Mo₃Si (Pm-3n), S bound to the Mo vacancy; RPBE on rescaled r2SCAN geometries (remark: not checked against measurements); log10 of the vacancy-to-host-atom ratio at which half of the sulfur is trapped at 100 °C: -73.4; log10 of the vacancy-to-host-atom ratio at which half of the sulfur is trapped at 400 °C: -40.8; log10 of the vacancy-to-host-atom ratio at which half of the sulfur is trapped at 800 °C: -25.7
Pt (Fm-3m), one sulfur atom captured by a single vacancy; r2SCAN+rVV10 on rescaled r2SCAN geometries (remark: not checked against measurements; run without spin, though r2SCAN would give the crystal moments; the small cell strains the interstitial, raising its energy); log10 of the vacancy-to-host-atom ratio at which half of the sulfur is trapped at 100 °C: -30.3; log10 of the vacancy-to-host-atom ratio at which half of the sulfur is trapped at 400 °C: -17.3; log10 of the vacancy-to-host-atom ratio at which half of the sulfur is trapped at 800 °C: -11.3